{"compound": "nickel rhodium fluoride NiRhF6", "space_group": "P312, #149", "system": "(11-20)-oriented surface, 9.5 Å thick film", "method": "DFT-PBEsol", "average distance from each atom to its closest neighbor [Å]": 1.895, "distance between the top and bottom atomic planes of the slab [Å]": 10.21, "minimum atomic pair distance r_min [Å]": 1.739}
{"compound": "Cs2Ge3Te5", "space_group": "C2/m", "system": "(010) surface, 4.3 Å film", "method": "DFT-r2SCAN", "average distance from each atom to its closest neighbor [Å]": 2.848, "distance between the top and bottom atomic planes of the slab [Å]": 3.357, "minimum atomic pair distance r_min [Å]": 2.530}
{"compound": "palladium telluride Pd4Te", "space_group": "P-42_1c, #114", "system": "(110)-oriented surface, 3.8 Å thick film", "method": "DFT-r2SCAN", "average distance from each atom to its closest neighbor [Å]": 2.562, "distance between the top and bottom atomic planes of the slab [Å]": 2.530, "minimum atomic pair distance r_min [Å]": 2.553}
{"compound": "ordered In0.6Al0.4P", "space_group": "C2/m, #12", "system": "(010)-oriented surface, 7.5 Å thick film", "method": "DFT-r2SCAN", "average distance from each atom to its closest neighbor [Å]": 2.477, "distance between the top and bottom atomic planes of the slab [Å]": 5.925, "minimum atomic pair distance r_min [Å]": 2.348}
{"compound": "Ir-Pt compound Ir3Pt", "space_group": "P4/mmm, #123", "system": "(110)-oriented surface, 7.7 Å thick film", "method": "DFT-r2SCAN", "average distance from each atom to its closest neighbor [Å]": 2.646, "distance between the top and bottom atomic planes of the slab [Å]": 5.760, "minimum atomic pair distance r_min [Å]": 2.614}
{"compound": "Ca-Sn-Bi compound CaSn2Bi2", "space_group": "R-3m, #166", "system": "(10-11)-oriented surface, 3.9 Å thick film", "method": "DFT-r2SCAN", "average distance from each atom to its closest neighbor [Å]": 2.854, "distance between the top and bottom atomic planes of the slab [Å]": 3.433, "minimum atomic pair distance r_min [Å]": 2.755}
{"compound": "Mo-Rh-Zn compound MoRh3Zn2", "space_group": "P4/mmm, #123", "system": "(110)-oriented surface, 4.0 Å thick film", "method": "DFT-r2SCAN", "average distance from each atom to its closest neighbor [Å]": 2.550, "distance between the top and bottom atomic planes of the slab [Å]": 2.336, "minimum atomic pair distance r_min [Å]": 2.508}
{"compound": "indium gallium telluride InGa2Te3", "space_group": "Cm, #8", "system": "two-dimensional crystal, 1L", "method": "r2SCAN+D3(BJ)", "average distance from each atom to its closest neighbor [Å]": 2.617, "thickness excluding van der Waals radii [Å]": 5.514, "cell parameter a [Å]": 4.156, "b [Å]": 24.30}
{"compound": "TiFe2Rh", "space_group": "F-43m", "system": "(110) surface, 8.3 Å film", "method": "DFT-PBEsol", "remark": "doubtful", "average distance from each atom to its closest neighbor [Å]": 2.477, "distance between the top and bottom atomic planes of the slab [Å]": 6.317, "minimum atomic pair distance r_min [Å]": 2.414}
{"compound": "NbW2Mo4", "space_group": "Fmmm", "system": "(110) surface, 5.1 Å film", "method": "DFT-r2SCAN", "average distance from each atom to its closest neighbor [Å]": 2.509, "distance between the top and bottom atomic planes of the slab [Å]": 3.982, "minimum atomic pair distance r_min [Å]": 2.457}
{"compound": "Ba-Sr-Ca compound BaSr4Ca8", "space_group": "C2/m, #12", "system": "(110)-oriented surface, 15.5 Å thick film", "method": "DFT-PBEsol", "average distance from each atom to its closest neighbor [Å]": 3.865, "distance between the top and bottom atomic planes of the slab [Å]": 14.73, "minimum atomic pair distance r_min [Å]": 3.750}
{"compound": "Ag-Al compound Ag3Al", "space_group": "C2/m, #12", "system": "(100)-oriented surface, 4.0 Å thick film", "method": "DFT-r2SCAN", "average distance from each atom to its closest neighbor [Å]": 2.718, "distance between the top and bottom atomic planes of the slab [Å]": 2.648, "minimum atomic pair distance r_min [Å]": 2.676}
{"compound": "Au-Ga-Al compound Au3Ga2Al", "space_group": "Pmmn, #59", "system": "(001)-oriented surface, 10.5 Å thick film", "method": "DFT-r2SCAN", "average distance from each atom to its closest neighbor [Å]": 2.570, "distance between the top and bottom atomic planes of the slab [Å]": 8.491, "minimum atomic pair distance r_min [Å]": 2.472}
{"compound": "scandium bismuth selenide Sc5Bi4Se", "system": "slab model of the (001) surface, ~15 Å thick, indexed on the ordered crystal's axes, outermost Bi replaced by As", "method": "DFT-PBEsol", "average distance from each atom to its closest neighbor [Å]": 2.807, "thickness excluding van der Waals radii [Å]": 11.34, "shortest interatomic distance between a substituted site and the remainder of the film [Å]": 2.784}
{"compound": "Au-Ag compound Au4Ag5", "space_group": "I4/mmm, #139", "system": "(110)-oriented surface, 12.2 Å thick film", "method": "DFT-r2SCAN", "average distance from each atom to its closest neighbor [Å]": 2.880, "distance between the top and bottom atomic planes of the slab [Å]": 10.34, "minimum atomic pair distance r_min [Å]": 2.864}
{"compound": "IrPt", "system": "(001) film, about 8 Å thick, with Rh for the outermost Ir", "method": "DFT-PBEsol", "average distance from each atom to its closest neighbor [Å]": 2.673, "thickness excluding van der Waals radii [Å]": 5.684, "shortest interatomic distance between a substituted site and the remainder of the film [Å]": 2.663}
{"compound": "Ta-Nb compound Ta8Nb", "space_group": "I4/mmm, #139", "system": "(110)-oriented surface, 7.0 Å thick film", "method": "DFT-r2SCAN", "average distance from each atom to its closest neighbor [Å]": 2.797, "distance between the top and bottom atomic planes of the slab [Å]": 4.542, "minimum atomic pair distance r_min [Å]": 2.772}
{"compound": "titanium nickel silicide TiNiSi", "space_group": "P-62m, #189", "system": "(10-10)-oriented surface, 15.7 Å thick film", "method": "DFT-r2SCAN", "average distance from each atom to its closest neighbor [Å]": 2.400, "distance between the top and bottom atomic planes of the slab [Å]": 14.71, "minimum atomic pair distance r_min [Å]": 2.280}
{"compound": "rubidium tungsten bromide Rb2WBr6", "space_group": "Fm-3m, #225", "system": "(111)-oriented surface, 6.0 Å thick film", "method": "DFT-r2SCAN", "average distance from each atom to its closest neighbor [Å]": 2.757, "distance between the top and bottom atomic planes of the slab [Å]": 2.937, "minimum atomic pair distance r_min [Å]": 2.535}
{"compound": "SmTlS2", "space_group": "R-3m", "system": "(11-20) surface, 4.1 Å film", "method": "DFT-PBEsol", "average distance from each atom to its closest neighbor [Å]": 2.702, "distance between the top and bottom atomic planes of the slab [Å]": 2.037, "minimum atomic pair distance r_min [Å]": 2.640}
{"compound": "magnesium lutetium titanium oxide MgLu2TiO6", "space_group": "R-3, #148", "system": "(11-20)-oriented surface, 5.4 Å thick film", "method": "DFT-HSE06", "average distance from each atom to its closest neighbor [Å]": 1.968, "distance between the top and bottom atomic planes of the slab [Å]": 4.701, "minimum atomic pair distance r_min [Å]": 1.799}
{"compound": "NdTeCl", "system": "(001) film, about 8 Å thick, with Se for the outermost Te", "method": "DFT-PBEsol", "average distance from each atom to its closest neighbor [Å]": 3.013, "thickness excluding van der Waals radii [Å]": 5.462, "shortest interatomic distance between a substituted site and the remainder of the film [Å]": 3.227}
{"compound": "cobalt molybdenum arsenide CoMoAs2", "space_group": "P6_3/mmc, #194", "system": "(10-10)-oriented surface, 5.9 Å thick film", "method": "DFT-r2SCAN", "average distance from each atom to its closest neighbor [Å]": 2.353, "distance between the top and bottom atomic planes of the slab [Å]": 4.729, "minimum atomic pair distance r_min [Å]": 2.259}
{"compound": "HfSnSSe3", "space_group": "Pm", "system": "sheet, 1 layer", "method": "r2SCAN+D3(BJ)", "average distance from each atom to its closest neighbor [Å]": 2.616, "thickness excluding van der Waals radii [Å]": 3.143, "cell parameter a [Å]": 3.741, "b [Å]": 6.604}
{"compound": "VPtB", "space_group": "Cmcm", "system": "(001) surface, 4.4 Å film", "method": "DFT-r2SCAN", "average distance from each atom to its closest neighbor [Å]": 2.052, "distance between the top and bottom atomic planes of the slab [Å]": 3.244, "minimum atomic pair distance r_min [Å]": 1.692}
{"compound": "Nb-Sn compound Nb2Sn3", "space_group": "Cmce, #64", "system": "(010)-oriented surface, 10.1 Å thick film", "method": "DFT-r2SCAN", "average distance from each atom to its closest neighbor [Å]": 2.870, "distance between the top and bottom atomic planes of the slab [Å]": 9.251, "minimum atomic pair distance r_min [Å]": 2.843}
{"compound": "Sr-Au compound Sr2Au", "space_group": "Pnnm, #58", "system": "(001)-oriented surface, 9.0 Å thick film", "method": "DFT-r2SCAN", "average distance from each atom to its closest neighbor [Å]": 3.073, "distance between the top and bottom atomic planes of the slab [Å]": 6.719, "minimum atomic pair distance r_min [Å]": 3.050}
{"compound": "ordered AlP0.2As0.2Sb0.6", "space_group": "Imm2, #44", "system": "(100)-oriented surface, 8.4 Å thick film", "method": "DFT-HSE06", "average distance from each atom to its closest neighbor [Å]": 2.514, "distance between the top and bottom atomic planes of the slab [Å]": 7.544, "minimum atomic pair distance r_min [Å]": 2.337}
{"compound": "Zr-Ag compound ZrAg5", "space_group": "P4/mmm, #123", "system": "(110)-oriented surface, 8.3 Å thick film", "method": "DFT-r2SCAN", "average distance from each atom to its closest neighbor [Å]": 2.870, "distance between the top and bottom atomic planes of the slab [Å]": 6.235, "minimum atomic pair distance r_min [Å]": 2.842}
{"compound": "Ba-Au-Sn compound BaAuSn", "system": "slab model of the (100) surface, ~10 Å thick, indexed on the ordered crystal's axes, outermost Sn replaced by Pb", "method": "DFT-PBEsol", "average distance from each atom to its closest neighbor [Å]": 2.988, "thickness excluding van der Waals radii [Å]": 7.909, "shortest interatomic distance between a substituted site and the remainder of the film [Å]": 2.871}
{"compound": "palladium tin selenide PdSnSe2", "space_group": "R-3m, #166", "system": "(11-20)-oriented surface, 3.9 Å thick film", "method": "DFT-r2SCAN", "average distance from each atom to its closest neighbor [Å]": 2.524, "distance between the top and bottom atomic planes of the slab [Å]": 2.538, "minimum atomic pair distance r_min [Å]": 2.479}
{"compound": "Nb-V-Ir compound Nb4VIr5", "space_group": "P4/mmm, #123", "system": "(110)-oriented surface, 8.0 Å thick film", "method": "DFT-r2SCAN", "average distance from each atom to its closest neighbor [Å]": 2.636, "distance between the top and bottom atomic planes of the slab [Å]": 6.278, "minimum atomic pair distance r_min [Å]": 2.530}